With a search for surface states (r²SCAN), we obtain for CdCa₃O₄ (Cmmm) (remark: may differ on a face or cut of like energy) a surface band gap (semilocal DFT) of 2.67 eV.